DFT results

amorphous InGaZnO₄ (quenching rate = 3 K/ps) with one O atom replaced by F, at an O site originally bonded to Ga at 1.85 Å, Zn at 1.97 Å, Zn at 2.14 Å, In at 2.21 Å; DD-PBE0 (remark: a learned potential made the glass; not checked against measurements; one site in one model); Fermi level, counted upwards from the conduction band minimum, at which the ion takes two electrons and parts into a neutral O vacancy and a distant ion (charge +1): 0.35 eV